DFT results

TaCo6Si6(10-11) surface in P6/mmm, no. 191, 3.6 Å thick by DFT-HSE06 => work function Φ 4.9 eV
WCoGe(10-10) surface in P-62m, no. 189, 20.7 Å thick by DFT-PBEsol => work function Φ 4.5 eV
NiAlP, (110) film, about 12 Å thick (on the ordered crystal's own axes), with Ga for the outermost Al by DFT-r2SCAN => work function Φ 4.6 eV
CoPd3Ni4 in I4/mmm, (100) surface, 9.2 Å film by HISS (remark: doubtful: the cells may be in different spin or electronic states, so their differences needn't come from the stated change) => work function Φ 4.6 eV
WMo3(110) surface in Fm-3m, no. 225, 6.7 Å thick by r2SCAN+SOC => work function Φ 4.7 eV
V2CS(11-20) surface in R-3m, no. 166, 4.6 Å thick by HISS (remark: doubtful: this k-mesh is coarse for a metal) => work function Φ 4.3 eV
VRh, (001) film, about 13 Å thick (on the ordered crystal's own axes), with Ir for the outermost Rh by v2-sregTM => work function Φ 5.0 eV
LiZrSe2, slab cut parallel to the (11-20) plane, approximately 11 Å thick by DFT-HSE06 => work function Φ 4.1 eV
CaRu2GeAs(100) surface in I4mm, no. 107, 6.3 Å thick by r2SCAN+rVV10 => work function Φ 4.3 eV
Mg2AuSn(110) surface in P4/mmm, no. 123, 13.8 Å thick by r2SCAN+rVV10 => work function Φ 4.0 eV
Fe2Ni5(001) surface in C2/c, no. 15, 12.7 Å thick by HSE12s => work function Φ 3.9 eV
Sc2Zn3Al in P63/mmc, (10-10) surface, 9.1 Å film by rev-vdW-DF2 => work function Φ 3.7 eV